PBEsol on rescaled r2SCAN geometries run on CuAl₂ (space group I4/mcm, No. 140), freestanding 1.12-nm-thick (101)-oriented thin film, 18-atomic-layer slab, Al-terminated on both sides, unrelaxed spacing of 0.34 Å to the subsurface Cu layer (remark: this method missed its lab check on elements' work functions; partly reconstructed from the ideal cut) finished: work function = 4.50 eV
RPBE on rescaled r2SCAN geometries run on TiSi₂ (space group Fddd, No. 70), freestanding 2.98-nm-thick (001)-oriented thin film, 14-atomic-layer slab, axes chosen so that a < b < c (remark: this method missed its lab check on elements' work functions) finished: work function = 3.51 eV
rev-vdW-DF2 run on adsorbed CHC on the Co/Si-terminated (100) surface of CoSi, surface cell area 1.17 nm² finished: work function (4.3 per nm²) = 4.53 eV, mean Bader charge per adsorbate (4.3 per nm²) = -0.96 e, work function (5.1 per nm²) = 4.52 eV, mean Bader charge per adsorbate (5.1 per nm²) = -0.96 e
rev-vdW-DF2//r2SCAN+rVV10 run on initially bare RuAl(110), after adsorbing 16.0 S per nm², 1.00 nm² cell (remark: a rebuilt layer, which a real surface needn't reach; r2SCAN+rVV10 missed its lab check on level shifts; r2SCAN+rVV10's magnetism here may be an artefact) finished: work function = 5.72 eV, change in work function from the unmodified surface = 0.79 eV
r2SCAN+rVV10 run on pseudomorphic Ni/W(110), 3-layer film finished: work function = 4.57 eV, shortest distance from the first layer to substrate W = 2.47 Å, Bader charge per atom of the first layer = -0.26 e, magnitude of the top layer's Hirshfeld spin moment per atom = 0.90 μB, top layer's d-band centre relative to the Fermi level = -1.50 eV
r2SCAN run on Ta (space group Im-3m, No. 229), freestanding 0.48-nm-thick (111)-oriented thin film, 5 ML thick (remark: this method missed its lab check on elements' work functions; magnetic here, unlike the bulk, perhaps spuriously) finished: work function = 3.67 eV
rev-vdW-DF2 run on layer of N adatoms on the N/Ti-terminated (100) surface of TiN, surface cell area 1.07 nm² finished: work function (0.9 per nm²) = 3.51 eV, mean Bader charge per adsorbate (0.9 per nm²) = -0.76 e
RPBE//r2SCAN+rVV10 run on NiAl(110) + 1.1 N/nm² (adsorbed on the bare surface), 0.92 nm² surface cell (remark: r2SCAN+rVV10 missed its lab check on level shifts) finished: work function = 4.52 eV, change in work function from the unmodified surface = -0.10 eV
rev-vdW-DF2 run on CH₃(ads) on Pt(111), surface cell area 1.29 nm² finished: work function (6.2 per nm²) = 4.86 eV, mean Bader charge per adsorbate (6.2 per nm²) = -0.04 e, work function (7.8 per nm²) = 4.75 eV, mean Bader charge per adsorbate (7.8 per nm²) = -0.05 e, work function (9.3 per nm²) = 4.72 eV, mean Bader charge per adsorbate (9.3 per nm²) = -0.06 e
rev-vdW-DF2 run on an adlayer of NO on Al/Ir-terminated IrAl(110), 1.02 nm² cell finished: work function (1.0 per nm²) = 5.04 eV, mean Bader charge per adsorbate (1.0 per nm²) = -0.27 e, work function (3.9 per nm²) = 5.16 eV, mean Bader charge per adsorbate (3.9 per nm²) = -0.94 e, work function (5.9 per nm²) = 5.31 eV, mean Bader charge per adsorbate (5.9 per nm²) = -0.91 e
r2SCAN+rVV10 run on clean (0001) surface of ruthenium, full inhibitor layer of (dimethylamino)trimethylsilane (bound by SiMe3(NMe2) → SiC5H14N* + ½ H2), inhibitor coverage 1.9 nm⁻² (molecules), 1.57 nm² cell finished: work function = 3.06 eV
PBEsol on rescaled r2SCAN geometries run on NiSi (space group Pnma, No. 62), freestanding 3-nm-thick (010)-oriented thin film, 18 ML thick (remark: this method missed its lab check on elements' work functions) finished: work function = 4.85 eV
rev-vdW-DF2 run on adsorbate layer of OH on Mo₃Si(110) with Si termination, surface cell area 1.35 nm² (remark: the surface itself rearranges) finished: work function (11.8 per nm²) = 3.90 eV, mean Bader charge per adsorbate (11.8 per nm²) = -0.78 e, work function (14.8 per nm²) = 3.74 eV, mean Bader charge per adsorbate (14.8 per nm²) = -0.78 e, work function (20.7 per nm²) = 3.28 eV, mean Bader charge per adsorbate (20.7 per nm²) = -0.78 e
r2SCAN+rVV10 run on pseudomorphic Ta/Ir(111), 2-layer film finished: work function = 5.52 eV, shortest distance from the first layer to substrate Ir = 2.76 Å, Bader charge per atom of the first layer = 0.52 e, magnitude of the top layer's Hirshfeld spin moment per atom = 0.00 μB, top layer's d-band centre relative to the Fermi level = 1.05 eV
rev-vdW-DF2 run on CHC adlayer on the N-terminated ε-TaN(10-11) surface, surface cell area 1.12 nm² finished: work function (0.9 per nm²) = 4.38 eV, mean Bader charge per adsorbate (0.9 per nm²) = -1.50 e, work function (2.7 per nm²) = 4.58 eV, mean Bader charge per adsorbate (2.7 per nm²) = -1.35 e, work function (3.6 per nm²) = 4.56 eV, mean Bader charge per adsorbate (3.6 per nm²) = -1.36 e
RPBE//r2SCAN+rVV10 run on initially bare Al(110), after adsorbing 17.8 Cl per nm², 0.90 nm² cell (remark: a rebuilt layer, which a real surface needn't reach; r2SCAN+rVV10 missed its lab check on level shifts) finished: work function = 5.73 eV, change in work function from the unmodified surface = 1.70 eV